Q: What does DFT-r2SCAN give for oxygen vacancy near the a-SiO2/a-InGaZnO4 interface (model 2) (6.4 Å into the amorphous InGaZnO4 from interface 2, total charge +2, reaction: H in the O vacancy + H on a nearby anion → the vacancy + H2) (remark: one path at one site in one model; an end point may not be fully relaxed; not checked against measurements)?
A: The energy barrier from the initial state to the transition state is 1.19 eV, the energy of the transition state relative to the final state is 0.41 eV and the ΔE_rxn is 0.78 eV.

Q: What does DFT-r2SCAN give for V_O defect in the interface region of a-HfO2 on a-InGaZn4O7 (0.1 Å into the amorphous InGaZn4O7 from interface 2, total charge +1, reaction: H in the O vacancy → the vacancy + H on a nearby anion) (remark: one path at one site in one model; not checked against measurements)?
A: The energy barrier from the initial state to the transition state is 2.02 eV.

Q: What does r2SCAN+rVV10 give for a Ge dangling bond back-bonded to three Ge atoms near the SiO2/Ge(001) interface (1.1 Å into the Ge from interface 2, total charge 0, reaction: Ge• + H2 → Ge-H + H) (remark: one path at one site in one model; a doubtful saddle; no saddle lies above both ends; not checked against measurements)?
A: The energy barrier from the initial state to the transition state is 1.51 eV.

Task: estimate the HISS result for a threefold-coordinated Si atom with one dangling bond and three C neighbours, near the interface between SiO2 and 4H-SiC(11-20) (0.8 Å into the 4H-SiC from interface 2, total charge 0, reaction: Si-H → bare Si + H in a nearby bond) (remark: one path at one site in one model; the bonds that change differ from those named; an end point may not be fully relaxed; a higher saddle may be missing; more than one step, with one saddle converged; the same calculation in HSE06 missed its lab check).
Answer: energy barrier from the initial state to the transition state 4.44 eV

Q: What does RPBE give for a threefold-coordinated Si with two O and one Si neighbours and an unpaired dangling bond, near the SiO2/Si(110) interface (1.4 Å into the amorphous SiO2 from interface 1, total charge 0, reaction: Si• + H2O → Si-OH + H) (remark: one path at one site in one model; the released atom ends up bonded, not free; an end point may not be fully relaxed; more than one step, with one saddle converged; the path dips below its start; not checked against measurements)?
A: The energy barrier from the initial state to the transition state is 0.50 eV.

Q: What does DFT-r2SCAN give for a Si dangling bond (backed by two Si and one Ge) near the interface of HfO2/SiO2 on Si0.5Ge0.5(001) strained to Si (0.6 Å into the Si0.5Ge0.5 from interface 4, the lower (001) face of Si0.5Ge0.5 against SiO2, total charge 0, reaction: Si• + H2 → Si-H + H) (remark: one path at one site in one model; the released atom ends up bonded, not free; the same calculation in HSE06 missed its lab check)?
A: The energy barrier from the initial state to the transition state is 0.99 eV.

Task: estimate the DFT-HSE06 result for regular indium-oxygen bond near the interface of amorphous Al2O3 on amorphous InGaZnO4 (2.0 Å into the amorphous InGaZnO4 from interface 1, total charge 0, reaction: In-O + H2O → In-OH + H-O) (remark: one path at one site in one model; the bonds that change differ from those named; not checked against measurements).
Answer: energy barrier from the initial state to the transition state 0.29 eV, energy of the transition state relative to the final state 0.46 eV and ΔE_rxn -0.16 eV

Task: estimate the DFT-HSE06 result for a near-interface Ga dangling bond backed by three N, Al2SiO5 on GaN(0001) (0.9 Å into the GaN from interface 1, the Ga face, (0001), of GaN against Al2SiO5, total charge 0, reaction: Ga• + H2 → Ga-H + H) (remark: one path at one site in one model; the released atom ends up bonded, not free; not checked against measurements).
Answer: energy barrier from the initial state to the transition state 0.60 eV

Task: estimate the DFT-HSE06 result for regular aluminum-oxygen bond near the interface of amorphous Al2O3 on amorphous In3GaZn2O8 (2.8 Å into the amorphous Al2O3 from interface 2, total charge 0, reaction: Al-O + H2O → Al-OH + H-O) (remark: one path at one site in one model; the bonds that change differ from those named; may include a change elsewhere in the stack; not checked against measurements).
Answer: energy barrier from the initial state to the transition state 0.47 eV, energy of the transition state relative to the final state 0.19 eV and ΔE_rxn 0.27 eV

Task: estimate the HISS result for an Si2=N• dangling bond near the Si2N2O/Si(001) interface (0.9 Å into the amorphous Si2N2O from interface 1, total charge +1, reaction: N-H + H in a bond of the channel → bare N + H2) (remark: one path at one site in one model; a route with other bond changes is lower; an end point may not be fully relaxed; more than one step, with one saddle converged; the path dips below its start; not checked against measurements).
Answer: energy barrier from the initial state to the transition state 1.89 eV

Q: What does DFT-HSE06 give for regular gallium-oxygen bond near the interface of amorphous HfO2 on amorphous InGa3Zn2O8 (2.2 Å into the amorphous InGa3Zn2O8 from interface 1, total charge 0, reaction: Ga-O + HF → Ga-F + H-O) (remark: one path at one site in one model; the bonds that change differ from those named; an end point may not be fully relaxed; more than one step, with one saddle converged; the path dips below its start; not checked against measurements)?
A: The energy barrier from the initial state to the transition state is 0.79 eV.

Task: estimate the r2SCAN+rVV10 result for a regular Si-O bond near the interface of Si4O5N2 on Si(001) (0.7 Å into the Si from interface 1, total charge 0, reaction: Si-O + HF → Si-F + H-O) (remark: one path at one site in one model; not checked against measurements).
Answer: energy barrier from the initial state to the transition state 0.42 eV, energy of the transition state relative to the final state 1.40 eV and ΔE_rxn -0.98 eV